Computed values

platinum diselenide, sheet by r2SCAN => calculated band gap 1.61 eV
WZ aluminum arsenide, same cell size and shape as GaAs by HSE06 => calculated band gap 2.43 eV [lab value: unstrained AlAs (zincblende, F-43m): band gap 2.15 eV (300 K, indirect)]